[PET-MAD-S 1.6 (machine-learned potential)] Ru5 Sc1 Zr4 in P4/mmm, #123: elastic constant C44 = 40.82 GPa, Poisson's ratio (Hill average) = 0.293, longitudinal speed of sound in a polycrystal = 5.091 km/s, transverse speed of sound in a polycrystal = 2.753 km/s, elastic Debye temperature = 353.8 K
[r2SCAN meta-GGA] (100) Au1 Mg1 Zn2 surface in I4/mmm, #139, d_slab = 6.0 Å: work function = 4.18 eV
[r2SCAN+D3(BJ)] Sr2OPo in P4/nmm: mean electron effective mass = 0.34 m_e
[optPBE-vdW] ordered Pd4Te0.5Se0.5 in C2, #5 (remark: doubtful: it includes the strain energy of another functional's geometry): formation energy = -0.10 eV/atom